DFT results

When an isolated slab with 8 metal-atom layers built from bulk ferroelectric Pca21 HfO2 in the (101) orientation (polar axis ∥ c, double-sided H2O adsorption at 3 per 36 Å² per face) is calculated with LDA on r2SCAN+rVV10 geometries (remark: the same calculation in r2SCAN+rVV10 missed its lab check; includes the effect of the field from its faces' net charge; it may have no barrier to the lower form; only metastable), the energy of adsorption on the initially bare film, per H2O (negative when energetically favoured) is -1.818 eV.

When (cyclopentadienyl)tris(dimethylamido)hafnium adsorbed on a full inhibitor layer of butanethiol (bound by BuSH → C4H9S* + ½ H2; 6.1 per nm²) on bare Cu(111) slab (A = 1.48 nm² per cell) is calculated with r2SCAN+rVV10, the shortest C–H distance between the molecule and an inhibitor (C in the molecule, H in the inhibitor) is 2.76 angstrom, the Δz of the precursor's Hf from the undisturbed layer's top heavy atom, positive above it is 4.5 angstrom and the total Bader charge of the adsorbed molecule is 0.01 e.

When the gas-phase dissociative electron attachment e⁻ + GeMe(OH) → Ge(OH)⁻ + CH3 is calculated with B2GP-PLYP-D3(BJ)//ωB97X-D3(BJ) (remark: not checked against measurements), the reaction threshold energy from thermochemistry at 0 K is 2.19 eV.

We ran r2SCAN+rVV10 on monoclinic (P21/c) Hf0.5Zr0.5O2 with Mg on 6.25% of the cation sites and compensating vacancies on 3.12% of the O sites (stress-free, one quasi-random Hf15Zr15Mg2O62 cell) and found that its theoretical density is 7.642 g/cc and its effective phonon frequency of the polar modes is 348 cm⁻¹.